DFT results

DFT-r2SCAN gives a-B<sub>26</sub>Ta<sub>14</sub>Zr<sub>60</sub> (remark: a learned potential made the glass; this method failed its lab check) a total thermal conductivity κ<sub>tot</sub> at T = 300 K of 4.56 W/(m·K), a thermal conductivity (electronic, 300 K) of 4.08 W/(m·K) and a phonon thermal conductivity at 300 K of 0.48 W/(m·K).
DFT-r2SCAN gives a-Mo<sub>24</sub>Si<sub>12</sub>Ti<sub>58</sub>W<sub>6</sub> (remark: a learned potential made the glass; this method failed its lab check) a total thermal conductivity κ<sub>tot</sub> at T = 300 K of 5.12 W/(m·K), a thermal conductivity (electronic, 300 K) of 4.43 W/(m·K) and a phonon thermal conductivity at 300 K of 0.69 W/(m·K).
DFT-r2SCAN predicts that amorphous W77Cu23 (remark: a learned potential made the glass; some cells are partly ordered; this method failed its lab check) has a total thermal conductivity κ<sub>tot</sub> at T = 300 K of 5.53 W/(m·K), a thermal conductivity (electronic, 300 K) of 4.94 W/(m·K) and a phonon thermal conductivity at 300 K of 0.59 W/(m·K).
DFT-r2SCAN predicts that amorphous Zr66.7Ni33.3 (remark: a learned potential made the glass; this method failed its lab check) has a total thermal conductivity κ<sub>tot</sub> at T = 300 K of 5.04 W/(m·K), a thermal conductivity (electronic, 300 K) of 4.43 W/(m·K) and a phonon thermal conductivity at 300 K of 0.61 W/(m·K).
DFT-r2SCAN predicts that melt-quenched amorphous N<sub>13</sub>Ta<sub>61</sub>Zr<sub>26</sub> (remark: a learned potential made the glass; some cells are partly ordered; this method failed its lab check) has a total thermal conductivity κ<sub>tot</sub> at T = 300 K of 4.67 W/(m·K), a thermal conductivity (electronic, 300 K) of 4.20 W/(m·K) and a phonon thermal conductivity at 300 K of 0.46 W/(m·K).
DFT-r2SCAN predicts that a-Cu<sub>57</sub>Y<sub>43</sub> (remark: a learned potential made the glass; this method failed its lab check) has a total thermal conductivity κ<sub>tot</sub> at T = 300 K of 5.08 W/(m·K), a thermal conductivity (electronic, 300 K) of 4.61 W/(m·K) and a phonon thermal conductivity at 300 K of 0.47 W/(m·K).
DFT-r2SCAN gives a-Cu<sub>30</sub>Ni<sub>51</sub>P<sub>19</sub> (remark: a learned potential made the glass; this method failed its lab check) a total thermal conductivity κ<sub>tot</sub> at T = 300 K of 6.28 W/(m·K), a thermal conductivity (electronic, 300 K) of 5.45 W/(m·K) and a phonon thermal conductivity at 300 K of 0.83 W/(m·K).
DFT-r2SCAN predicts that a-B<sub>10</sub>Nb<sub>22</sub>Zr<sub>68</sub> (remark: a learned potential made the glass; this method failed its lab check) has a total thermal conductivity κ<sub>tot</sub> at T = 300 K of 5.57 W/(m·K), a thermal conductivity (electronic, 300 K) of 4.95 W/(m·K) and a phonon thermal conductivity at 300 K of 0.62 W/(m·K).